orthorhombic K2UOSe3 (Immm, orthorhombic) by r2SCAN+rVV10 => electrons per atom (filled shells, K 3p) 6.0, band centre from the valence band top (filled shells, K 3p) -13.14 eV, electrons per atom (filled shells, U 6d) 2.4, band centre from the valence band top (filled shells, U 6d) -3.72 eV, electrons per atom (filled shells, U 5f) 2.7, band centre from the valence band top (filled shells, U 5f) -1.83 eV
monoclinic KNbCl6 (C2/c, monoclinic) by r2SCAN+rVV10 => electron density of states mass 4.2 m_e, effective density of conduction states at 300 K 2.2e+20 per cm³, distance to the next conduction band 0.00 eV, hole mass 5.1 m_e, hole density of states mass 13 m_e, effective density of valence states at 300 K 1.2e+21 per cm³